First-principles data

When a Ga atom (neighbours O at 1.92, 1.96, 1.98, 2.00, 2.00 and 2.05 Å; nearest metal Ga at 2.86 Å; 4.53 Å from the defect) at an O vacancy (charge +1; the missing O was bonded to 2 In and 1 Ga; nearest metals Ga at 1.9 Å, In at 2.1 Å, In at 2.7 Å, Ga at 3.5 Å and Ga at 3.5 Å) in amorphous In-Ga oxide (In:Ga = 1:2) is calculated with HSE06 on r2SCAN geometries (remark: a learned potential made the glass; this form is never the stable one in HSE06), the local s spin magnetization inside the PAW sphere is 0.002 electrons, the p contribution to the atom's net spin in its projector augmented-wave (PAW) sphere is 0.000 electrons and the d-orbital spin population in the atom's PAW sphere is 0.000 electrons.

We ran r²SCAN on a Ga atom (neighbours O at 1.83, 1.84 and 1.89 Å; nearest metal Ga at 3.02 Å; 1.77 Å from the defect) with the most spin in its sphere at an O vacancy (charge +1; the missing O was bonded to 3 Ga; nearest metals Ga at 1.8 Å, Ga at 2.5 Å, Ga at 2.7 Å, In at 3.0 Å and Ga at 3.3 Å) in amorphous In-Ga oxide (In:Ga = 1:1) (remark: a learned potential made the glass; it may ionize in a larger cell; this form is never the stable one in HSE06) and found that its local s spin magnetization inside the PAW sphere is 0.111 electrons, its p contribution to the atom's net spin in its projector augmented-wave (PAW) sphere is 0.098 electrons and its d-orbital spin population in the atom's PAW sphere is 0.005 electrons.

We ran r²SCAN on an O atom (neighbours Ga at 1.95 Å (which has 5 O), Zn at 2.04 Å (4 O), In at 2.25 Å (5 O), In at 2.42 Å (6 O); 2.68 Å from the defect) at an O vacancy (charge +1; the missing O was bonded to 3 In and 1 Zn; nearest metals In at 2.1 Å, Zn at 2.2 Å, In at 2.6 Å, In at 3.1 Å and In at 3.3 Å) in amorphous InGaZnO4 (cooled at 3 K/ps) (remark: a learned potential made the glass; it may ionize in a larger cell; this form is never the stable one in HSE06) and found that its local s spin magnetization inside the PAW sphere is 0.009 electrons and its p contribution to the atom's net spin in its projector augmented-wave (PAW) sphere is 0.028 electrons.

When an In atom (neighbours O at 2.07, 2.11, 2.13, 2.17 and 2.23 Å; nearest metal Ga at 3.09 Å; 5.04 Å from the defect) at an O vacancy holding one H (charge 0; as H on metal; the missing O was bonded to 3 In and 1 Ga; nearest metals Ga at 2.2 Å, In at 2.4 Å, In at 2.5 Å, In at 2.6 Å and Zn at 3.1 Å) in amorphous In-Ga-Zn-O (In:Ga:Zn = 1:2:1) is calculated with LAK on r2SCAN geometries (remark: a learned potential made the glass; it may ionize in a larger cell; this form is never the stable one in HSE06), the local s spin magnetization inside the PAW sphere is 0.003 electrons, the p contribution to the atom's net spin in its projector augmented-wave (PAW) sphere is 0.000 electrons and the d-orbital spin population in the atom's PAW sphere is 0.000 electrons.

We ran r²SCAN on a Zn atom (neighbours O at 1.95, 1.96 and 1.97 Å; H at 1.75 and 1.85 Å; nearest metal Zn at 3.01 Å; 1.75 Å from the defect) at an O vacancy holding two H (charge +1; as two H on metals; the missing O was bonded to 4 Zn; nearest metals Zn at 1.8 Å, Zn at 1.9 Å, Zn at 1.9 Å, Zn at 2.1 Å and Ga at 3.5 Å) in amorphous In-Ga-Zn oxide (In:Ga:Zn = 5:1:6) (remark: a learned potential made the glass; the structure isn't a minimum in HSE06; this form is never the stable one in HSE06) and found that its local s spin magnetization inside the PAW sphere is -0.011 electrons, its p contribution to the atom's net spin in its projector augmented-wave (PAW) sphere is -0.005 electrons and its d-orbital spin population in the atom's PAW sphere is 0.067 electrons.

When an O atom (neighbours Ga at 1.88 Å (which has 4 O), Ga at 1.89 Å (4 O), Ga at 1.90 Å (3 O); 3.1 Å from the defect) at an O vacancy (charge +1; the missing O was bonded to 2 In, 1 Ga and 1 Zn; nearest metals Ga at 1.8 Å, In at 2.2 Å, In at 2.6 Å, Zn at 2.7 Å and Ga at 3.7 Å) in amorphous In-Ga-Zn-O (In:Ga:Zn = 3:1:2) is calculated with HSE06 on r2SCAN geometries (remark: a learned potential made the glass; it may ionize in a larger cell; this form is never the stable one in HSE06), the local s spin magnetization inside the PAW sphere is 0.008 electrons and the p contribution to the atom's net spin in its projector augmented-wave (PAW) sphere is 0.046 electrons.

We ran r²SCAN on an O atom (neighbours Zn at 1.90 Å (which has 3 O), Zn at 1.93 Å (4 O), Zn at 2.01 Å (4 O), In at 2.16 Å (6 O); 3.43 Å from the defect) at an O vacancy (charge +1; the missing O was bonded to 1 In and 3 Zn; nearest metals Zn at 2.0 Å, Zn at 2.2 Å, In at 2.4 Å, Zn at 2.8 Å and Zn at 3.4 Å) in In-Zn-O in the amorphous phase (In:Zn at. ratio 1:3) (remark: a learned potential made the glass; it may ionize in a larger cell; this form is never the stable one in HSE06) and found that its local s spin magnetization inside the PAW sphere is 0.005 electrons and its p contribution to the atom's net spin in its projector augmented-wave (PAW) sphere is 0.048 electrons.

We ran LAK on r2SCAN geometries on a Ga atom (neighbours O at 1.81, 1.84, 1.89, 2.01 and 2.34 Å; nearest metal Zn at 2.86 Å; 4.71 Å from the defect) at an O vacancy (charge +1; the missing O was bonded to 2 Ga and 1 Zn; nearest metals Ga at 1.4 Å, Ga at 1.8 Å, Zn at 2.6 Å, Ga at 3.5 Å and Zn at 3.6 Å) in Ga-Zn-O in the amorphous phase (Ga:Zn at. ratio 2:1) (remark: a learned potential made the glass; this form is never the stable one in HSE06) and found that its local s spin magnetization inside the PAW sphere is 0.003 electrons, its p contribution to the atom's net spin in its projector augmented-wave (PAW) sphere is 0.004 electrons and its d-orbital spin population in the atom's PAW sphere is 0.001 electrons.

We ran LAK on r2SCAN geometries on an In atom (neighbours O at 2.11, 2.18, 2.18, 2.23, 2.25 and 2.35 Å; nearest metal Zn at 3.03 Å; 4.49 Å from the defect) at an O vacancy (charge +1; the missing O was bonded to 4 Zn; nearest metals Zn at 1.8 Å, Zn at 1.9 Å, Zn at 2.0 Å, Zn at 2.3 Å and Ga at 3.5 Å) in amorphous In-Ga-Zn oxide (In:Ga:Zn = 1:1:4) (remark: a learned potential made the glass; this form is never the stable one in HSE06) and found that its local s spin magnetization inside the PAW sphere is 0.001 electrons, its p contribution to the atom's net spin in its projector augmented-wave (PAW) sphere is 0.000 electrons and its d-orbital spin population in the atom's PAW sphere is 0.000 electrons.

When a Ga atom (neighbours O at 1.87, 1.89 and 1.89 Å; nearest metal Zn at 3.07 Å; 1.91 Å from the defect) with the most spin in its sphere at an O vacancy holding one H (charge 0; as H on metal; the missing O was bonded to 2 Ga and 1 Zn; nearest metals Ga at 1.9 Å, Ga at 1.9 Å, Zn at 2.0 Å, Ga at 3.6 Å and Ga at 3.6 Å) in Ga-Zn-O in the amorphous phase (Ga:Zn at. ratio 1:1) is calculated with HSE06 on r2SCAN geometries (remark: a learned potential made the glass; it may ionize in a larger cell; this form is never the stable one in HSE06), the local s spin magnetization inside the PAW sphere is 0.184 electrons, the p contribution to the atom's net spin in its projector augmented-wave (PAW) sphere is 0.111 electrons and the d-orbital spin population in the atom's PAW sphere is 0.005 electrons.

When an In atom (neighbours O at 2.10, 2.13, 2.19, 2.20, 2.27 and 2.37 Å; nearest metal In at 3.06 Å; 5.25 Å from the defect) at an O vacancy (charge +1; the missing O was bonded to 2 In and 1 Zn; nearest metals In at 2.1 Å, In at 2.3 Å, Zn at 2.3 Å, In at 3.0 Å and In at 3.2 Å) in amorphous In-Ga-Zn-O (In:Ga:Zn = 2:1:3) is calculated with HSE06 on r2SCAN geometries (remark: a learned potential made the glass; this form is never the stable one in HSE06), the local s spin magnetization inside the PAW sphere is 0.003 electrons, the p contribution to the atom's net spin in its projector augmented-wave (PAW) sphere is 0.002 electrons and the d-orbital spin population in the atom's PAW sphere is 0.001 electrons.

We ran r²SCAN on an O atom (neighbours Zn at 1.98 Å (which has 4 O), Zn at 2.02 Å (3 O), Zn at 2.02 Å (4 O), In at 2.17 Å (6 O); 2.92 Å from the defect) at an O vacancy (charge +1; the missing O was bonded to 1 In and 2 Zn; nearest metals Zn at 1.7 Å, Zn at 2.0 Å, In at 2.4 Å, In at 3.4 Å and Zn at 3.6 Å) in In-Zn-O in the amorphous phase (In:Zn at. ratio 1:1) (remark: a learned potential made the glass; the structure isn't a minimum in HSE06; it may ionize in a larger cell; this form is never the stable one in HSE06) and found that its local s spin magnetization inside the PAW sphere is 0.003 electrons and its p contribution to the atom's net spin in its projector augmented-wave (PAW) sphere is 0.028 electrons.

We ran LAK on r2SCAN geometries on a Zn atom (neighbours O at 1.91, 1.95, 2.20 and 2.27 Å; nearest metal Zn at 3.15 Å; 2.1 Å from the defect) at an O vacancy (charge +1; the missing O was bonded to 4 Zn; nearest metals Zn at 1.7 Å, Zn at 2.1 Å, Zn at 2.1 Å, Zn at 2.6 Å and Zn at 3.2 Å) in Ga-Zn-O in the amorphous phase (Ga:Zn at. ratio 1:2) (remark: a learned potential made the glass; this form is never the stable one in HSE06) and found that its local s spin magnetization inside the PAW sphere is 0.026 electrons, its p contribution to the atom's net spin in its projector augmented-wave (PAW) sphere is 0.021 electrons and its d-orbital spin population in the atom's PAW sphere is 0.006 electrons.

When an O atom (neighbours In at 2.10 Å (which has 4 O), In at 2.20 Å (6 O), In at 2.21 Å (5 O), In at 2.29 Å (6 O); 3.2 Å from the defect) at an O vacancy (charge +1; the missing O was bonded to 3 In; nearest metals In at 1.9 Å, In at 2.1 Å, In at 2.2 Å, Zn at 3.5 Å and Zn at 3.6 Å) in In-Zn-O in the amorphous phase (In:Zn at. ratio 2:1) is calculated with LAK on r2SCAN geometries (remark: a learned potential made the glass; the structure isn't a minimum in HSE06; it may ionize in a larger cell; this form is never the stable one in HSE06), the local s spin magnetization inside the PAW sphere is 0.006 electrons and the p contribution to the atom's net spin in its projector augmented-wave (PAW) sphere is 0.051 electrons.

When an In atom (neighbours O at 2.06, 2.11, 2.14, 2.20 and 2.24 Å; nearest metal Zn at 2.94 Å; 4.86 Å from the defect) at an O vacancy (charge +1; the missing O was bonded to 1 In and 2 Ga; nearest metals Ga at 1.5 Å, Ga at 1.8 Å, In at 2.2 Å, Ga at 3.4 Å and In at 3.4 Å) in amorphous In-Ga-Zn-O (In:Ga:Zn = 1:4:1) is calculated with HSE06 on r2SCAN geometries (remark: a learned potential made the glass; this form is never the stable one in HSE06), the local s spin magnetization inside the PAW sphere is 0.001 electrons, the p contribution to the atom's net spin in its projector augmented-wave (PAW) sphere is 0.001 electrons and the d-orbital spin population in the atom's PAW sphere is 0.001 electrons.

We ran HSE06 on r2SCAN geometries on an In atom (neighbours O at 2.07, 2.17, 2.17, 2.17 and 2.29 Å; nearest metal Zn at 3.19 Å; 4.63 Å from the defect) at an O vacancy (charge +1; the missing O was bonded to 4 In; nearest metals In at 2.0 Å, In at 2.4 Å, In at 2.6 Å, In at 2.6 Å and Zn at 3.3 Å) in amorphous In-Ga-Zn-O (In:Ga:Zn = 5:1:3) (remark: a learned potential made the glass; it may ionize in a larger cell) and found that its local s spin magnetization inside the PAW sphere is 0.005 electrons, its p contribution to the atom's net spin in its projector augmented-wave (PAW) sphere is 0.003 electrons and its d-orbital spin population in the atom's PAW sphere is 0.001 electrons.